Calculated properties

Compound & Case & Functional & Shortest distance from the molecule's Al to the surface's W [Å] & Shortest distance from the molecule's O to the surface's W [Å] & Precursor Al height relative to the top of the undisturbed layer (highest heavy atom) [Å] & Adsorbate net charge from Bader analysis [e] \\
\hline
W(110) (clean surface) & isopropoxodimethylaluminium adsorbed on a full inhibitor layer of bis(dimethylamino)dimethylsilane (bound by SiMe2(NMe2)2 → SiC4H12N* + C2H6N*; 1.3 per nm²), less one molecule per cell,, cell footprint 1.48 nm² & r2SCAN+rVV10 & 2.74 & 2.10 & -1.3 & -0.07 \\